First-principles data

Q: What does vdW-DF-cx give for Bi3SbP4S4 (P1, no. 1)?
A: The harmonic average of the effective mass of holes over crystal directions is 0.379 m_e.

Q: What does rev-vdW-DF2 give for PbO (Pnma)?
A: The harmonic average of the effective mass of holes over crystal directions is 2.759 m_e.

Task: estimate the r²SCAN result for Ca4NiS6 (R-3c, no. 167).
Answer: harmonic average of the effective mass of holes over crystal directions 0.660 m_e

Task: estimate the r²SCAN result for MgCdTeSe (Cc, no. 9).
Answer: harmonic average of the effective mass of holes over crystal directions 0.398 m_e, VRH shear modulus G 15.04 GPa, modulus of elasticity (Hill average) 40.50 GPa, E_mix (ref. MgCdSe2 and MgCdTe2, both I-42d) 9.001 meV/atom, isotropic Poisson ratio (VRH) 0.347 and longitudinal sound velocity vl (polycrystalline) 3.723 km/s

Task: estimate the DFT-LDA result for a nanosheet of SiBiTe3 (R-3, no. 148) (thickness of 3 layers).
Answer: harmonic average of the effective mass of holes over crystal directions 0.685 m_e

Q: What does GGA-PBEsol give for Sr2Bi2O4BrCl (Pm)?
A: The harmonic average of the effective mass of holes over crystal directions is 1.428 m_e.

Q: What does MS1 give for InTaO3 (C2/m, no. 12) (remark: doubtful)?
A: The harmonic average of the effective mass of holes over crystal directions is 1.636 m_e.

Task: estimate the r2SCAN+rVV10 result for a nanosheet of SnO (tin monoxide) (Pca21, no. 29) (1L nanosheet).
Answer: harmonic average of the effective mass of holes over crystal directions 0.927 m_e

Task: estimate the rev-vdW-DF2 result for a sheet of InGaS3 (Cmc21) (2 layers).
Answer: harmonic average of the effective mass of holes over crystal directions 1.573 m_e

Q: What does optB88-vdW give for Cd3Zn2Se2Te3 (Imm2)?
A: The harmonic average of the effective mass of holes over crystal directions is 0.149 m_e.

Task: estimate the GGA-PBEsol result for MgZn5GeO8 (Immm, no. 71).
Answer: harmonic average of the effective mass of holes over crystal directions 0.834 m_e, VRH shear modulus G 67.18 GPa, modulus of elasticity (Hill average) 177.0 GPa, highest Γ-point phonon frequency of the simulation cell 584.1 cm⁻¹, E_mix (ref. Mg6GeO8 and Zn6GeO8, both Fm-3m) -1.576 meV/atom and isotropic Poisson ratio (VRH) 0.317

Q: What does r2SCAN+rVV10 give for Ti4Mn4Co4SnGe3 (P-43m, no. 215)?
A: The harmonic average of the effective mass of holes over crystal directions is 0.413 m_e and the E_mix (ref. TiMnCoGe and TiMnCoSn, both F-43m) is 16.42 meV/atom.

Q: What does EV93 give for InSnI3 (R-3)?
A: The harmonic average of the effective mass of holes over crystal directions is 0.489 m_e.

Q: What does HSE give for Zn3CdHg2O6 (Cm, no. 8) (remark: doubtful)?
A: The harmonic average of the effective mass of holes over crystal directions is 1.234 m_e.

Task: estimate the HSEsol result for MgCdZn2O4 (I-4m2, no. 119) (remark: doubtful).
Answer: harmonic average of the effective mass of holes over crystal directions 0.640 m_e

Task: estimate the r2SCAN+D3(BJ) result for Ga4Se3S (Pmc21, no. 26).
Answer: harmonic average of the effective mass of holes over crystal directions 0.366 m_e

Task: estimate the r²SCAN result for Li2GeO3 (Imm2).
Answer: harmonic average of the effective mass of holes over crystal directions 2.193 m_e

Task: estimate the GGA-PBEsol result for Cu2HfSe3 (C2/m).
Answer: harmonic average of the effective mass of holes over crystal directions 0.370 m_e, VRH shear modulus G 26.28 GPa, modulus of elasticity (Hill average) 68.20 GPa, isotropic Poisson ratio (VRH) 0.298 and longitudinal sound velocity vl (polycrystalline) 3.492 km/s

Q: What does r2SCAN+D3(BJ) give for a nanosheet of SnTeS4 (C2/m, no. 12) (thickness of 2 layers)?
A: The harmonic average of the effective mass of holes over crystal directions is 0.521 m_e.

Task: estimate the r²SCAN result for Cd2Zn3S2Se3 (Imm2, no. 44).
Answer: harmonic average of the effective mass of holes over crystal directions 0.353 m_e

Task: estimate the HSE result for Mg6NiO8 (Fm-3m, no. 225) (remark: doubtful).
Answer: harmonic average of the effective mass of holes over crystal directions 1.319 m_e

Task: estimate the TASK result for LaY2Lu3N6 (C2/m, no. 12).
Answer: harmonic average of the effective mass of holes over crystal directions 0.402 m_e

Task: estimate the GGA-PBEsol result for CaAgTeF (P4/nmm, no. 129) (remark: doubtful).
Answer: harmonic average of the effective mass of holes over crystal directions 0.414 m_e

Q: What does OFR2 give for GaAlNP (Pmc21, no. 26) (remark: doubtful: the gap is so narrow that the bands may be inverted)?
A: The harmonic average of the effective mass of holes over crystal directions is 0.492 m_e.

Task: estimate the r2SCAN+D3(BJ) result for YHI2 (R3m, no. 160).
Answer: harmonic average of the effective mass of holes over crystal directions 1.430 m_e, VRH shear modulus G 15.99 GPa, modulus of elasticity (Hill average) 39.71 GPa, elastic stiffness c11 84.98 GPa, elastic stiffness c12 21.25 GPa and elastic stiffness c13 5.74 GPa

Task: estimate the GGA-PBEsol result for ZnInPS (R3m, no. 160).
Answer: harmonic average of the effective mass of holes over crystal directions 0.204 m_e, VRH shear modulus G 31.12 GPa, modulus of elasticity (Hill average) 81.05 GPa, elastic stiffness c11 116.1 GPa and elastic stiffness c12 46.40 GPa

Task: estimate the r2SCAN+D3(BJ) result for Zr2SO3I4 (P1, no. 1) (remark: doubtful).
Answer: harmonic average of the effective mass of holes over crystal directions 1.595 m_e

Q: What does r²SCAN give for AgBC4N4 (P-43m) (remark: doubtful)?
A: The harmonic average of the effective mass of holes over crystal directions is 4.626 m_e.

Task: estimate the rev-vdW-DF2 result for SrAuP (P213, no. 198).
Answer: harmonic average of the effective mass of holes over crystal directions 0.640 m_e

Task: estimate the r2SCAN+rVV10+SOC result for MgPb3S4 (R-3m, no. 166) (remark: doubtful: the gap is so narrow that the bands may be inverted).
Answer: harmonic average of the effective mass of holes over crystal directions 0.159 m_e

Task: estimate the r²SCAN result for Cd4ZnS5 (R3m).
Answer: harmonic average of the effective mass of holes over crystal directions 0.389 m_e

Task: estimate the WC result for Cu2TeSe3 (Cc, no. 9) (remark: doubtful).
Answer: harmonic average of the effective mass of holes over crystal directions 0.900 m_e